Computed values

Formula, Symmetry, System, Functional, Remark, Result
Pd2In3, P-3m1, r2SCAN structure, LAK, -, average carrier speed at the Fermi level 10.5 ×10⁵ m/s
Si dangling bond (backed by three O) with added H near the interface of nitrided SiO2 on Si(001), -, "z = 5.9 Å into amorphous SiO2, with z = 0 at interface 1", HISS, one site in one model; shallow levels aren't counted; a lower structure may be missing, q for all E_F within the Si band gap 0.00 e
an adlayer of atomic Br on Si/Ti-terminated C54-TiSi2(131) (axes a < b < c), -, 1.11 nm² cell, harmonic free energies on r²SCAN+rVV10//rev-vdW-DF2, "not checked against measurements; rough, and ignores reactions", "thermodynamic equilibrium coverage (T = 200 °C, p = 10 Pa Br2) 8.1 per nm²; thermodynamic equilibrium coverage (T = 300 °C, p = 10 Pa Br2) 8.1 per nm²; thermodynamic equilibrium coverage (T = 400 °C, p = 10 Pa Br2) 8.1 per nm²"
beta-trisilicon tetranitride, "P63/m, #176", "Cr substituting for Si (Cr_Si), lowest formation energy configuration for each q", HSE, not checked against measurements, (0/1-) CTL above the VBM 2.57 eV; pressure coefficient of ε(0/-1) − E_V 19 meV/GPa; rate of change with pressure of E_C − E_T for the (0/-1) level -5 meV/GPa
Ge (germanium), -, W interstitial (W_i), HSE, a lower state may be missing; a charge may not be stable; a further charge may be stable; this method missed its lab check, maximum stable charge state 1 e
oxygen vacancy (V_O) in the vicinity of the β-Ga2O3(-201)/amorphous Al2O3 interface, -, "1.0 Å into the amorphous Al2O3 from interface 2, at a site bonded to 3 Al, Fermi level at the VBM of β-Ga2O3, against O2 molecules", r²SCAN, one site in one model; a lower structure may be missing; not checked against measurements, "ΔE_f, charge state +2 -0.50 eV"
isolated slab with 5 metal-atom layers built from bulk ferroelectric Pca21 ZrO2 in the (111) orientation, -, "polar axis: c, adsorbed H2O: 4 per face, cell area: 46 Å²", PBEsol on r²SCAN+rVV10 geometries, not checked against measurements; includes the effect of the field from its faces' net charge, "surface excess energy per unit area relative to the parent crystal and gaseous H2O at 0 K, averaged over both sides -0.279 J m-2; E − E_ref (ref.: bulk monoclinic P21/c with isolated H2O at 0 K) -27.5 meV per cation"
gaseous ZrCpBr3, -, name: tribromo(cyclopentadienyl)zirconium, ωB97M-V//ωB97X-D3(BJ), -, "E(cation, optimized) − E(cation, neutral geometry) -0.35 eV; change in anion energy upon geometry optimization from the neutral structure -0.43 eV"